Calculations on hexagonal Na₃P (P6₃/mmc, #194) with r2SCAN yield an E(VB) − E(VB−1) of 0.00 eV.
Calculations on Rb4P2O7 (P63/mmc) with r2SCAN yield an E(VB) − E(VB−1) of 0.00 eV.
With r2SCAN, we obtain for orthorhombic Rb₃RuH₇ (Fmm2, #42) an E(VB) − E(VB−1) of 0.00 eV.
Calculations on tetragonal ordered Cs₁.₅Rb₀.₅Te (P4̄m2, #115) with r2SCAN+rVV10 yield an E(VB) − E(VB−1) of 0.00 eV.
Calculations on monoclinic K₄AuHCl₂ (P2/m, #10) with r2SCAN+rVV10 yield an E(VB) − E(VB−1) of 0.51 eV.
Calculations on SrBi2SnS6 (R3) with r2SCAN+rVV10 yield an E(VB) − E(VB−1) of 0.53 eV.
With r2SCAN, we obtain for monoclinic Pb₂Pd(SeO₃)₂Cl₂ (P2₁/c, #14) an E(VB) − E(VB−1) of 0.10 eV.
Calculations on BaBiO(AsO4) (P-1) with r2SCAN yield an E(VB) − E(VB−1) of 0.21 eV.
With r2SCAN, we obtain for monoclinic CaMg₂F₆ (C2/m, #12) an E(VB) − E(VB−1) of 0.00 eV.
With r2SCAN+rVV10, we obtain for triclinic C₁₂H₈F₃N₃O (P1̄, #2) an E(VB) − E(VB−1) of 0.00 eV.
Calculations on rhombohedral BiCuO₂ (R3̄m, #166) with r2SCAN yield an E(VB) − E(VB−1) of 0.44 eV.
Calculations on triclinic BaSc₂(SeO₃)₄ (P1̄, #2) with r2SCAN yield an E(VB) − E(VB−1) of 0.25 eV.
Calculations on trigonal InAl₂F₉ (P321, #150) with r2SCAN yield an E(VB) − E(VB−1) of 0.00 eV.
Calculations on triclinic C₁₅H₁₁IO₄ (P1̄, #2) with r2SCAN+rVV10 yield an E(VB) − E(VB−1) of 0.16 eV.
With r2SCAN+rVV10, we obtain for triclinic C₉H₁₆B₁₀N₂ (P1̄, #2) an E(VB) − E(VB−1) of 0.00 eV.
Calculations on triclinic CsKSiO₃ (P1̄, #2) with r2SCAN yield an E(VB) − E(VB−1) of 0.12 eV.
Calculations on monoclinic Li₂GeSe₃ (Cc, #9) with r2SCAN yield an E(VB) − E(VB−1) of 0.17 eV.
Calculations on monoclinic NaSr₂AlAs₃ (C2/m, #12) with r2SCAN+rVV10 yield an E(VB) − E(VB−1) of 0.11 eV.
With r2SCAN+rVV10, we obtain for monoclinic C₁₂H₈N₂O₄S (C2/c, #15) an E(VB) − E(VB−1) of 0.10 eV.
Calculations on monoclinic BaMoO₃(SeO₃) (P2₁/c, #14) with r2SCAN yield an E(VB) − E(VB−1) of 0.00 eV.
With r2SCAN+rVV10, we obtain for rhombohedral RbLiTl₂Cl₈ (R32, #155) an E(VB) − E(VB−1) of 0.00 eV.
Calculations on Sr2GaNbO6 (I4/m) with r2SCAN yield an E(VB) − E(VB−1) of 0.00 eV.
Calculations on monoclinic C₇H₂Cl₃N (P2₁/c, #14) with r2SCAN+rVV10 yield an E(VB) − E(VB−1) of 0.00 eV.
Calculations on monoclinic NaPbF₅ (C2/c, #15) with r2SCAN yield an E(VB) − E(VB−1) of 0.00 eV.
Calculations on CaHfO3 (Imma) with r2SCAN yield an E(VB) − E(VB−1) of 0.03 eV.
Calculations on Zr3N4 (R-3m) with r2SCAN yield an E(VB) − E(VB−1) of 1.16 eV.
With r2SCAN+rVV10, we obtain for C8H12Cl6N6O2Sn (P-1) an E(VB) − E(VB−1) of 0.10 eV.
With r2SCAN, we obtain for Sr3In2O6 (I4/mmm) an E(VB) − E(VB−1) of 0.05 eV.
Calculations on monoclinic C₄H₈ClF₂NO₂ (P2₁/c, #14) with r2SCAN+rVV10 yield an E(VB) − E(VB−1) of 0.00 eV.
Calculations on Rb6TeO6 (R-3) with r2SCAN yield an E(VB) − E(VB−1) of 0.00 eV.
Calculations on Ca3Cd(CO3)4 (R32) with r2SCAN yield an E(VB) − E(VB−1) of 0.00 eV.
With r2SCAN+rVV10, we obtain for Tl2InTaCl8 (P2/m) an E(VB) − E(VB−1) of 1.05 eV.